Compound, Space group, Theory, Average nearest-neighbor distance at the 6-coordinate Hg site [Å]
Hg5S2Se2Te, C2/m, r2SCAN, 2.897